r2SCAN meta-GGA predicts that Ba₂YTaO₆ [I4/m, #87] has an electron effective mass m_n* (density of states) of 2.3 m_e, an effective DOS N_c (T = 300 K) of 8.7e+19 cm^-3, a spacing of the two lowest CBs of 0.00 eV, an effective hole mass of 2.6 m_e, a hole density-of-states effective mass of 11 m_e and an effective density of states at the valence band edge at 300 K of 9e+20 cm^-3.

r²SCAN+rVV10 predicts that Ba₃YAs₃ [P2₁/c, #14] has an occupied As 4p band centre relative to the VBM of -0.77 eV.

r²SCAN+U predicts that Bi₂CuO₄ [I4cm, #108] has a formation energy of -1.1 eV per atom.

HSE06 hybrid DFT predicts that 6H-Ba₃HoRu₂O₉ (remark: 4f levels left out) has a calculated minimum direct energy gap of 1.70 eV.

r²SCAN+U gives Ni₅(SeO₃)₄Cl₂ [P-1, #2] an onset of opposite-spin states below the top of the valence band of 0.03 eV and an opposite-spin conduction band edge above the CBM of 0.42 eV.

r2SCAN meta-GGA gives Er₂Fe₂Si₂C [C2/m, #12] (remark: With all its spins parallel, the crystal lies 28 meV per spin above this order in r2SCAN, which is far less than in the model. So its spins don't follow the model, and none of these values can be relied on) an average iron spin moment with its induced spin polarisation included of 1.26 μ_B.

r²SCAN+rVV10 shifted to the HSE06 gap gives Rb2PtBr3Cl [Amm2] a zero-frequency electronic refractive index of 1.78, a high-frequency relative permittivity of 3.16, a n(589 nm) of 1.82, a Δn (long-wavelength limit) of 0.203, an optical birefringence at 589 nm of 0.231 and an Abbe number of 26.

r²SCAN+rVV10 gives P₄S₁₀ [P-1, #2] a volume per atom of 25 Å³/atom.

r²SCAN+rVV10 predicts that Ni₅SbSe₂ [I4/mmm, #139] has an orbital-resolved DOS at E_F for Ni 3d (eV⁻¹ per Ni atom) of 0.74, an orbital-resolved DOS at E_F for Sb 5s (eV⁻¹ per Sb atom) of 0.028, an orbital-resolved DOS at E_F for Sb 5p (eV⁻¹ per Sb atom) of 0.32 and an orbital-resolved DOS at E_F for Se 4p (eV⁻¹ per Se atom) of 0.50.

r2SCAN meta-GGA predicts that ZrIrCu [Cmcm, #63] has a mean imaginary dielectric constant ε₂ due to interband transitions at wavelengths of 800 to 2500 nm of 36.

r2SCAN meta-GGA predicts that Ti2CSe [R3m] has a mean imaginary dielectric constant ε₂ due to interband transitions at wavelengths of 800 to 2500 nm of 34.

HSE06 hybrid DFT predicts that Rb₃Mg₂H₇ [I4/mmm, #139] has a calculated E_gap of 4.2 eV.

r²SCAN+rVV10 gives Cs3KTl2Br6 [C2/m] an average Bader volume of Cs of 40.1 Å³, an average Bader volume of K of 22.6 Å³, an average Bader volume of Tl of 34.3 Å³ and an average Bader volume of Br of 45.2 Å³.

r2SCAN meta-GGA predicts that ordered ScCu₂Ga₁.₅Al₀.₅ [P-4m2, #115] has an average Sc Bader charge of 1.60 e, an average Cu Bader charge of -0.89 e, an average Ga Bader charge of -0.38 e and an average Al Bader charge of 1.48 e.

r2SCAN meta-GGA gives Y2Zn4GaAl3 [P-4m2] an imaginary part of the interband dielectric function at 3 eV of 21 and an imaginary part of the interband dielectric function at 5 eV of 6.9.

r2SCAN meta-GGA predicts that Fe₆CoRh [Cmmm, #65] has a formation energy of -0.1 eV per atom.

r2SCAN meta-GGA gives Ta5Nb4Fe [P4/mmm] a formation energy of 0.0 eV per atom.

r2SCAN meta-GGA gives CaLaRh₂Ga₄ [Amm2, #38] a density of electronic states at ε_F of 0.45 per eV per atom.

r2SCAN meta-GGA predicts that Sc₂TiIr₅B₂ [P4/mbm, #127] has a V_zz at the Sc nucleus of 0.69 ×10²¹ V/m², a scandium electric field gradient (EFG) asymmetry parameter of 0.78, a magnitude of the Sc quadrupole coupling constant of 3.68 MHz, a highest Sc NQR frequency of 0.738 MHz, a V_zz at the Ti nucleus of -0.88 ×10²¹ V/m² and a titanium electric field gradient (EFG) asymmetry parameter of 0.00.

r²SCAN+rVV10 gives C₁₁H₈O₄ [P-1, #2] an elastic constant C11 of 16.1 GPa, an elastic constant C12 of 12.0 GPa, an elastic constant C13 of 6.8 GPa, an elastic constant C22 of 19.1 GPa, an elastic constant C23 of 12.2 GPa and an elastic constant C33 of 28.4 GPa.

r²SCAN+U predicts that In₂CrWO₈ [Cmmm, #65] has an elastic constant C44 of 47.8 GPa, an elastic constant C55 of 130 GPa and an elastic constant C66 of 29.9 GPa.

r2SCAN meta-GGA gives La7Pd5In6Ge3 [P-6] an ω_p of 1.61 eV, an RMS Fermi velocity of 2.03 ×10⁵ m/s, a ρ_0λ product of 43.2 ×10⁻¹⁶ Ω m², a lowest Drude plasma frequency of 1.04 eV, a highest plasma frequency ω_p in any direction of 2.37 eV and a ρ_0λ along the best axis of 21.8 ×10⁻¹⁶ Ω m².

r²SCAN+rVV10 predicts that Cs₂PbCl₄ [I4/mmm, #139] has an electron effective mass m_n* (density of states) of 0.90 m_e, an effective DOS N_c (T = 300 K) of 2.1e+19 cm^-3, a spacing of the two lowest CBs of 0.00 eV, an effective hole mass of 0.36 m_e, a hole density-of-states effective mass of 1.1 m_e and an effective density of states at the valence band edge at 300 K of 2.8e+19 cm^-3.

r2SCAN meta-GGA predicts that YNi2Zn10 [Fmmm] has a V_zz at the Y nucleus of -4.65 ×10²¹ V/m², an yttrium electric field gradient (EFG) asymmetry parameter of 0.24, a V_zz at the Ni nucleus of -1.53 ×10²¹ V/m², a nickel electric field gradient (EFG) asymmetry parameter of 0.59, a magnitude of the Ni quadrupole coupling constant of 5.98 MHz and a highest Ni NQR frequency of 3.16 MHz.